DFT results

compound, space group, system, functional, vacuum work function [eV]
CaHg2, P6/mmm, "(11-20) face, 12.2 Å thin film", DFT-PBEsol, 3.93